We ran r²SCAN with HSE06 band edges on Na on Ti's site in CsNaTiO3 (Cmcm) (remark: further charges may be stable) and found that its no. of unpaired electrons for defect charge 0 is 1, its no. of unpaired electrons for defect charge -1 is 0.00, its no. of unpaired electrons for defect charge -2 is 1 and its no. of unpaired electrons for defect charge -3 is 0.00.
When the (101) surface of SrMg4Pd (Pmma) (ending in half a plane of Mg over Sr) is calculated with r²SCAN, the E$_{surf}$ is 0.73 J/m^2.
We ran r²SCAN on the (100) surface of BaY2PtO5 (P4/mbm) (ending in Y over 2 O, from the bulk band edges) and found that its electron affinity (EA) is 0.60 eV.
When B on Si's site next to Sc on Si's site in 4H-SiC (P63mc) is calculated with r²SCAN (remark: at or just beyond a band edge in HSE06), the donor level (+/0) above E$_v$ is -0.20 eV.
When interstitial H in HfTiO4 (I41/a) is calculated with DD-RSH-CAM, the donor level (+/0) above E$_v$ is 4.06 eV, the donor ionization energy (+/0) is 1.91 eV, the acceptor ionization energy (0/-) is 5.57 eV and the acceptor level (0/-) below E$_c$ is 0.39 eV.
We ran HSE on F incorporated on the O sublattice (F$_\text{O}$) in CdCsO$_9$P$_3$ (Pnma) (4c lattice site at (0.36, 0.25, 0.57) in reduced coordinates) and found that its transition level (+/-) above E$_v$ is 4.26 eV and its transition level (+/-) below E$_c$ is 2.16 eV.
When the (1 1 0) surface plane of BaGaPt (P2$_1$3) (top layer Ba, then BaGaPt) is calculated with r²SCAN, the azimuthally averaged tensile surface stress is 0.1 N/m.
When a neutral Te vacancy in Ca4AsNTe (Cmcm) (Te-rich) is calculated with r²SCAN+rVV10, the formation energy E$_f$ is 4.64 eV.
When the (1 0 1) surface plane of chalcopyrite In$_{0.5}$Ga$_{0.5}$As (top layer half a plane of As, then Ga, from the bulk band edges) is calculated with HSE, the electron affinity (EA) is 4.03 eV.
When the (10-11) surface plane of ordered Hf$_{0.25}$Zr$_{0.75}$Ru (R-3m) (top layer half a plane of Zr, then Ru, Zr, Ru and Hf) is calculated with r²SCAN, the work function φ is 3.34 eV.
When the (11-20) surface plane of N$_3$ScW (R3c) (top layer half a plane of N, then half a plane of N and N, from the bulk band edges) is calculated with r²SCAN, the electron affinity (EA) is 4.65 eV.
We ran r²SCAN+rVV10 on the (100) surface of Rb2PuCl5 (Pnma) (ending in Cl over Cl and 2 Rb) and found that its height of occupied surface states above the valence-band maximum (VBM) is 0.10 eV and its azimuthally averaged tensile surface stress is 0.0 N/m.
When a configurationally random alloy of Ba(Mg$_{0.75}$Ag$_{0.25}$)$_2$Ge$_2$ (I4/mmm) is calculated with r²SCAN, the E$_{form}$ is -0.51 eV/atom.
We ran r²SCAN on the (0 0 1) surface plane of O$_9$P$_3$Pr (C222$_1$) (top layer half a plane of O, then O and PO$_3$) and found that its mean surface energy γ is 0.85 J/m^2, its height of occupied surface states above the valence-band maximum (VBM) is 1.14 eV, its lowest empty surface level below the bottom of the conduction band is 2.60 eV and its mean surface stress (f$_{xx}$ + f$_{yy}$)/2 (tension positive) is 0.8 N/m.
We ran r²SCAN+rVV10 on the (1 0 1) surface plane of Br$_3$CdTl (Pnma) (top layer Tl, then Br, Tl, Br, Br and Cd, from the bulk band edges) and found that its valence band maximum below the vacuum level is 5.12 eV.
When interstitial Sn in chalcopyrite CdSnAs2 (I-42d) is calculated with r²SCAN+rVV10 with HSE06 band edges (remark: further charges may be stable), the double donor level (2+/+) above E$_v$ is 0.26 eV, the double donor level (2+/+) below E$_c$ is 0.01 eV, the donor level (+/0) above E$_v$ is 0.27 eV and the donor ionization energy (+/0) is 0.00 eV.